First-principles data

We ran GGA-PBEsol on TiZrMg₂O₆ in No. 146 (1 + 1 superlattice) (remark: doubtful) and found that its reciprocal of the direction-averaged inverse hole effective mass is 2.836 m₀.

When BaSr2TeSe2 in Cc is calculated with HSE, the reciprocal of the direction-averaged inverse hole effective mass is 0.435 m₀.

When InHSe in No. 2 is calculated with DFT-LDA (remark: doubtful: it relaxed to a cell whose proportions differ from the given one's by over 8%), the reciprocal of the direction-averaged inverse hole effective mass is 0.910 m₀.

When α-cristobalite GeO₂ in No. 92 is calculated with r²SCAN, the reciprocal of the direction-averaged inverse hole effective mass is 2.640 m₀.

When NiIrVSi₃ in No. 160 is calculated with r²SCAN (remark: doubtful: the gap is so narrow that the bands may be inverted), the reciprocal of the direction-averaged inverse hole effective mass is 2.618 m₀.

We ran AM05 on Mg₂PbSnSe₂Te₂ in No. 156 (1 + 1 superlattice) and found that its reciprocal of the direction-averaged inverse hole effective mass is 0.504 m₀.

When SrAsH in No. 160 is calculated with GLLB-SC, the reciprocal of the direction-averaged inverse hole effective mass is 0.339 m₀.

We ran r²SCAN on GaLaSe₂ in No. 31 and found that its reciprocal of the direction-averaged inverse hole effective mass is 0.372 m₀ and its median energy of optical excitations is 4.127 eV.

We ran GGA-PBEsol on Cd₂Ag₂ScLaP₄ in No. 156 (2 + 2 superlattice) and found that its reciprocal of the direction-averaged inverse hole effective mass is 0.176 m₀.

We ran GGA-PBEsol on Ta₂YLaO₈ in No. 8 (1 + 1 superlattice) and found that its reciprocal of the direction-averaged inverse hole effective mass is 3.251 m₀.

When NbTaK₂O₆ in No. 160 (2 + 2 superlattice) is calculated with r²SCAN (remark: doubtful), the reciprocal of the direction-averaged inverse hole effective mass is 1.685 m₀.

When LaScAl2O6 in P4/mmm (1 + 1 superlattice) is calculated with DFT-LDA, the reciprocal of the direction-averaged inverse hole effective mass is 0.838 m₀.